First-principles data

1. A-La2O3, nearest-neighbor V_{O}–V_{O} pair, charge +1, spin 1/2, on the O site with 6 La at a mean 2.73 Å and the O site with 4 La at a mean 2.39 Å, about Cs symmetry, nucleus: La with 6 O at 2.33 to 2.76 Å, 3.75 Å from the atom with the most spin: PBEsol on HSE06 geometries (remark: hardly checked against measurements for such a metal; the orbital term is left out, and may be large; the isotropic part lacks core polarization) A_iso(¹³⁹La) -49.8 MHz, anisotropic ¹³⁹La hyperfine coupling constant b (A∥ = a + 2b) -4.48 MHz